{"compound": "trivalent silicon defect (bonded to two Si and one O) capped with F near the (001) Si/Al2O3 interface", "system": "at a depth of 0.6 Å in Si, measured from interface 2 between its lower (001) face and Al2O3", "method": "r²SCAN", "remark": "one site in one model; the site was built around H, so may be tight; a lower structure may be missing; not checked against measurements", "energy gained on binding F from an interstitial site 8.0 Å deep in the Si (positive if bound), with E_F at the Si valence-band maximum [eV]": 3.04, "energy gained on trapping F from an interstitial site 8.0 Å deep in the Si with E_F at Si midgap [eV]": 3.32, "binding energy with respect to the fluorine interstitial 8.0 Å deep in the silicon (positive when bound) for a Fermi level at the silicon conduction band edge [eV]": 2.95}